DFT results

Calculations on a neutral barium vacancy defect (Vac_Ba) in BaCuO2 (P4/mmm, tetragonal) (32-site supercell, all Δμ = 0 relative to the elemental phases) with r2SCAN+D4 yield a defect formation enthalpy ΔHf of 8.01 eV.